Computed values

[r2SCAN meta-GGA] BaAg2InGe [Imm2]: λ at the reflectance dip = 610 nm, reflectance at the local minimum of the reflection spectrum = 47 %
[r2SCAN meta-GGA] Sr2AuGa3 [P-6m2]: λ at the reflectance dip = 720 nm, reflectance at the local minimum of the reflection spectrum = 42 %